Simulation summary

PBEsol (partly with r²SCAN force constants) + T-matrix predicts that Feᵢ in ZnInGaO₄ (R3m, no. 160) (ordered model, charge +3, 5 unpaired electrons) (remark: not checked against measurements; the defect's scattering is probably a little low; a charged defect's resonance can depend on the cell's size; leaves out scattering by the defect's spin or reorientation; the real, disordered material conducts heat much less well) has a lowest resonant phonon-scattering frequency (sharp or broad, from the scattering phase shifts) of 1.5 THz.

PBEsol (partly with r²SCAN force constants) + T-matrix gives Be_{Al} in corundum (Al₂O₃) (charge -1, Be relaxed off the site) (remark: not checked against measurements; the defect's scattering is probably a little low; a charged defect's resonance can depend on the cell's size) a lowest resonant phonon-scattering frequency (sharp or broad, from the scattering phase shifts) of 5.9 THz.

r²SCAN + T-matrix predicts that Ce on C's site in C (Fd-3m) (charge +2) (remark: not checked against measurements) has a lowest resonant phonon-scattering frequency (sharp or broad, from the scattering phase shifts) of 5.2 THz.

r²SCAN + T-matrix predicts that H_{P} in 3C-GaP (neutral, H relaxed off the site, like an interstitial beside a vacancy) (remark: not checked against measurements) has a lowest resonant phonon-scattering frequency (sharp or broad, from the scattering phase shifts) of 2.2 THz.

r²SCAN + T-matrix predicts that Rh_{C} in 4H-SiC (P6₃mc, no. 186) (4H polytype, quasi-cubic (k) C site, charge +1) (remark: not checked against measurements; the defect's scattering is probably a little low; a charged defect's resonance can depend on the cell's size) has a lowest resonant phonon-scattering frequency (sharp or broad, from the scattering phase shifts) of 2.3 THz.

HSE06 (partly with r²SCAN force constants) + T-matrix predicts that Alᵢ in cubic InP (F4̄3m, no. 216) (charge +2, 1 unpaired electron) (remark: not checked against measurements; the defect's scattering is probably a little low; a charged defect's resonance can depend on the cell's size; leaves out scattering by the defect's spin or reorientation) has a lowest resonant phonon-scattering frequency (sharp or broad, from the scattering phase shifts) of 2.5 THz.

PBEsol (partly with r²SCAN force constants) + T-matrix predicts that Bi_{Ga} in wurtzite GaN (P6₃mc, no. 186) (neutral) (remark: not checked against measurements) has a lowest resonant phonon-scattering frequency (sharp or broad, from the scattering phase shifts) of 2.1 THz.

PBEsol (partly with r²SCAN force constants) + T-matrix predicts that V_N in zinc-blende BN (charge +1) (remark: not checked against measurements; the defect's scattering is probably a little low; a charged defect's resonance can depend on the cell's size; from a small supercell, whose images affect the defect strongly; a lower structure may have been missed; this charge state may not be the stable one) has a lowest resonant phonon-scattering frequency (sharp or broad, from the scattering phase shifts) of 12 THz.

PBEsol (partly with r²SCAN force constants) + T-matrix predicts that V_O in m-HfO₂ (threefold O site, neutral) (remark: not checked against measurements; the host's anharmonic force constants fit less well than usual; a lower structure may have been missed; this charge state may not be the stable one) has a lowest resonant phonon-scattering frequency (sharp or broad, from the scattering phase shifts) of 3.0 THz.

r²SCAN + T-matrix predicts that Al_{Ga} in zinc-blende GaAs (F4̄3m, no. 216) (neutral) (remark: not checked against measurements) has a lowest resonant phonon-scattering frequency (sharp or broad, from the scattering phase shifts) of 3.5 THz.

PBEsol (partly with r²SCAN force constants) + T-matrix gives Ta_{Si} in zinc-blende GeSi (ordered model, charge +1, Ta relaxed off the site, like an interstitial beside a vacancy) (remark: not checked against measurements; from a small supercell, whose images affect the defect strongly; the real, disordered material conducts heat much less well; the force constants are rough) a lowest resonant phonon-scattering frequency (sharp or broad, from the scattering phase shifts) of 1.5 THz.

HSE06 (partly with r²SCAN force constants) + T-matrix predicts that H_{N} in w-AlN (neutral, H relaxed off the site, like an interstitial beside a vacancy) (remark: not checked against measurements) has a lowest resonant phonon-scattering frequency (sharp or broad, from the scattering phase shifts) of 4.7 THz.

PBEsol (partly with r²SCAN force constants) + T-matrix gives C_{Si} in beta-Si₃N₄ (charge -2, C relaxed off the site) (remark: not checked against measurements; the defect's scattering is probably a little low; a charged defect's resonance can depend on the cell's size; this method makes the pure crystal's conductivity far too high) a lowest resonant phonon-scattering frequency (sharp or broad, from the scattering phase shifts) of 5.1 THz.

HSE06 (partly with r²SCAN force constants) + T-matrix gives Nᵢ in diamond cubic Si (neutral, 1 unpaired electron) (remark: not checked against measurements; leaves out scattering by the defect's spin or reorientation; from a small supercell, whose images affect the defect strongly) a lowest resonant phonon-scattering frequency (sharp or broad, from the scattering phase shifts) of 3.3 THz.

PBEsol (partly with r²SCAN force constants) + T-matrix predicts that Cr_{Ga} in beta-Ga₂O₃ (C2/m, no. 12) (octahedral Ga site, charge +1, 2 unpaired electrons) (remark: not checked against measurements; the defect's scattering is probably a little low; a charged defect's resonance can depend on the cell's size; leaves out scattering by the defect's spin or reorientation; the change in the bonds probably reaches beyond the atoms calculated; sensitive to a small gap between the defect's levels) has a lowest resonant phonon-scattering frequency (sharp or broad, from the scattering phase shifts) of 3.3 THz.

PBEsol (partly with r²SCAN force constants) + T-matrix gives interstitial N in wurtzite BeO (P63mc) (charge -1) (remark: not checked against measurements; the defect's scattering is probably a little low; a charged defect's resonance can depend on the cell's size) a lowest resonant phonon-scattering frequency (sharp or broad, from the scattering phase shifts) of 5.8 THz.

PBEsol (partly with r²SCAN force constants) + T-matrix predicts that Ge_{In} in bixbyite In₂O₃ (S6-symmetric In site, charge +1) (remark: not checked against measurements; the defect's scattering is probably a little low; a charged defect's resonance can depend on the cell's size) has a lowest resonant phonon-scattering frequency (sharp or broad, from the scattering phase shifts) of 3.8 THz.

HSE06 (partly with r²SCAN force constants) + T-matrix gives Sn_{Zn} in wurtzite ZnO (charge +2) (remark: not checked against measurements; the defect's scattering is probably a little low; a charged defect's resonance can depend on the cell's size; the change in the bonds probably reaches beyond the atoms calculated) a lowest resonant phonon-scattering frequency (sharp or broad, from the scattering phase shifts) of 2.5 THz.

r²SCAN + T-matrix predicts that Al_{Zn} in zinc-blende ZnSe (charge +1) (remark: not checked against measurements; the defect's scattering is probably a little low; a charged defect's resonance can depend on the cell's size) has a lowest resonant phonon-scattering frequency (sharp or broad, from the scattering phase shifts) of 3.0 THz.

HSE06 (partly with r²SCAN force constants) + T-matrix predicts that V_Sn in rutile SnO₂ (P4₂/mnm, no. 136) (charge -4) (remark: not checked against measurements; the defect's scattering is probably a little low; a charged defect's resonance can depend on the cell's size; the change in the bonds probably reaches beyond the atoms calculated; a lower structure may have been missed; this charge state may not be the stable one) has a lowest resonant phonon-scattering frequency (sharp or broad, from the scattering phase shifts) of 2.6 THz.

r²SCAN + T-matrix predicts that Cd_{Ge} in diamond-cubic Ge (Fd3̄m, no. 227) (charge -2) (remark: not checked against measurements) has a lowest resonant phonon-scattering frequency (sharp or broad, from the scattering phase shifts) of 1.7 THz.

HSE06 (partly with r²SCAN force constants) + T-matrix predicts that Hf on B's site in cubic BAs (F-43m) (charge -1, Hf relaxed off the site, like an interstitial beside a vacancy) (remark: not checked against measurements; rough, as its electronic state depends on the k-points; rough, as a distortion around the defect is nearly unstable) has a lowest resonant phonon-scattering frequency (sharp or broad, from the scattering phase shifts) of 1.7 THz.

PBEsol (partly with r²SCAN force constants) + T-matrix gives C_{In} in wurtzite InN (P6₃mc, no. 186) (charge +1, C relaxed off the site) (remark: not checked against measurements; the defect's scattering is probably a little low; a charged defect's resonance can depend on the cell's size; from a small supercell, whose images affect the defect strongly; the host's gap nearly or wholly closes in this functional) a lowest resonant phonon-scattering frequency (sharp or broad, from the scattering phase shifts) of 1.5 THz.

r²SCAN + T-matrix gives Cd on Mg's site in MgO (Fm-3m) (neutral) (remark: not checked against measurements) a lowest resonant phonon-scattering frequency (sharp or broad, from the scattering phase shifts) of 4.4 THz.

PBEsol (partly with r²SCAN force constants) + T-matrix predicts that a vacancy on As's site in zinc-blende InAs (F-43m) (charge +1) (remark: not checked against measurements; the defect's scattering is probably a little low; a charged defect's resonance can depend on the cell's size; the host's gap nearly or wholly closes in this functional; a lower structure may have been missed; this charge state may not be the stable one) has a lowest resonant phonon-scattering frequency (sharp or broad, from the scattering phase shifts) of 0.94 THz.